DFT results

Crystal & Space group & Case & Theory & Remark & Result \\
\hline
SrIr2Zn & R-3m & - & r²SCAN & doubtful: two programs disagree under PBEsol & polarization-averaged intraband plasma energy 2.605 eV; (ρλ)_c 251.8 10⁻¹⁶ Ω m² \\
ScPdSi & P6$_3$/mmc, no. 194 & - & r²SCAN & - & polarization-averaged intraband plasma energy 5.367 eV; Drude plasma frequency for light polarized in the basal plane 4.083 eV; free-carrier plasma energy in the c direction 7.284 eV; bulk resistivity × MFP, directional mean 11.80 10⁻¹⁶ Ω m²; ρ$_{0λ}$ within the basal plane 20.44 10⁻¹⁶ Ω m²; (ρλ)_c 6.393 10⁻¹⁶ Ω m² \\
TiRh$_2$Ga & I4/mmm, no. 139 & - & r²SCAN & doubtful & polarization-averaged intraband plasma energy 4.515 eV; Drude plasma frequency for light polarized in the basal plane 1.405 eV; ρ$_{0λ}$ within the basal plane 144.8 10⁻¹⁶ Ω m² \\
CdLaY & Cmcm, no. 63 & - & GGA-PBEsol & doubtful & polarization-averaged intraband plasma energy 2.759 eV; bulk resistivity × MFP, directional mean 22.27 10⁻¹⁶ Ω m² \\
GaAl$_2$N$_2$P & P3m1, no. 156 & [11$\bar{2}$0] axis strained by -2.25%, remaining dimensions unchanged & r²SCAN & doubtful & polarization-averaged intraband plasma energy 1.727 eV \\
In$_{3}$TeIS & P3m1, trigonal & on the lattice of In3TeSeS & r²SCAN & - & polarization-averaged intraband plasma energy 3.719 eV; Drude plasma frequency for light polarized in the basal plane 4.023 eV; free-carrier plasma energy in the c direction 3.020 eV; bulk resistivity × MFP, directional mean 22.84 10⁻¹⁶ Ω m²; ρ$_{0λ}$ within the basal plane 19.53 10⁻¹⁶ Ω m²; (ρλ)_c 34.54 10⁻¹⁶ Ω m² \\
Sr$_4$As & Pm$\bar{3}$m, no. 221 & cell parameters taken from Ba$_4$As & r²SCAN & - & polarization-averaged intraband plasma energy 1.699 eV; bulk resistivity × MFP, directional mean 33.11 10⁻¹⁶ Ω m² \\
Sr$_3$AlIn$_2$ & P4/mmm, no. 123 & - & GGA-PBEsol & - & polarization-averaged intraband plasma energy 5.082 eV; Drude plasma frequency for light polarized in the basal plane 5.136 eV; free-carrier plasma energy in the c direction 4.973 eV; bulk resistivity × MFP, directional mean 14.44 10⁻¹⁶ Ω m²; ρ$_{0λ}$ within the basal plane 14.25 10⁻¹⁶ Ω m²; (ρλ)_c 14.84 10⁻¹⁶ Ω m² \\
NbCu$_5$ & F$\bar{4}$3m, no. 216 & - & GGA-PBEsol & - & polarization-averaged intraband plasma energy 2.127 eV; bulk resistivity × MFP, directional mean 25.53 10⁻¹⁶ Ω m²; Poisson's ratio ν$_H$ in the Hill approximation 0.310; v$_L$ (polycrystal) 5.587 km/s; transverse elastic wave velocity in the polycrystal 2.929 km/s; Debye characteristic temperature from elastic data 420.6 K \\
GaBNSb & P3m1, no. 156 & (0001) plane strained biaxially by +1.2% & r²SCAN & doubtful & polarization-averaged intraband plasma energy 2.671 eV; Drude plasma frequency for light polarized in the basal plane 2.993 eV; free-carrier plasma energy in the c direction 1.869 eV; (ρλ)_c 85.13 10⁻¹⁶ Ω m² \\
Pt2Si & P4/nmm & - & r²SCAN & - & polarization-averaged intraband plasma energy 2.893 eV; Drude plasma frequency for light polarized in the basal plane 2.883 eV; free-carrier plasma energy in the c direction 2.913 eV; bulk resistivity × MFP, directional mean 38.77 10⁻¹⁶ Ω m²; ρ$_{0λ}$ within the basal plane 36.52 10⁻¹⁶ Ω m²; (ρλ)_c 44.25 10⁻¹⁶ Ω m² \\
BaCuSn & P4/nmm, no. 129 & cell parameters taken from CaCuSn & GGA-PBEsol & - & polarization-averaged intraband plasma energy 3.541 eV; Drude plasma frequency for light polarized in the basal plane 4.115 eV; free-carrier plasma energy in the c direction 1.934 eV; bulk resistivity × MFP, directional mean 18.52 10⁻¹⁶ Ω m²; ρ$_{0λ}$ within the basal plane 14.07 10⁻¹⁶ Ω m²; (ρλ)_c 50.48 10⁻¹⁶ Ω m² \\
Sc$_5$Te & P4/mmm, no. 123 & - & GGA-PBEsol & - & polarization-averaged intraband plasma energy 2.316 eV; Drude plasma frequency for light polarized in the basal plane 2.345 eV; free-carrier plasma energy in the c direction 2.255 eV; bulk resistivity × MFP, directional mean 17.04 10⁻¹⁶ Ω m²; ρ$_{0λ}$ within the basal plane 15.43 10⁻¹⁶ Ω m²; (ρλ)_c 21.51 10⁻¹⁶ Ω m² \\
NiRh$_2$Zn$_3$ & P4/mmm, no. 123 & cell parameters taken from NiAu$_2$Zn$_3$ & GGA-PBEsol & doubtful & polarization-averaged intraband plasma energy 4.951 eV; Drude plasma frequency for light polarized in the basal plane 5.221 eV \\
MgAl5 & P-62m & - & GGA-PBEsol & - & polarization-averaged intraband plasma energy 10.70 eV; Drude plasma frequency for light polarized in the basal plane 10.56 eV; free-carrier plasma energy in the c direction 10.98 eV; bulk resistivity × MFP, directional mean 5.967 10⁻¹⁶ Ω m²; ρ$_{0λ}$ within the basal plane 6.208 10⁻¹⁶ Ω m²; (ρλ)_c 5.538 10⁻¹⁶ Ω m² \\
BaCaSb$_2$N$_2$ & P$\bar{4}$m2, no. 115 & - & GGA-PBEsol & - & polarization-averaged intraband plasma energy 3.693 eV; Drude plasma frequency for light polarized in the basal plane 4.372 eV; bulk resistivity × MFP, directional mean 20.15 10⁻¹⁶ Ω m²; ρ$_{0λ}$ within the basal plane 14.64 10⁻¹⁶ Ω m² \\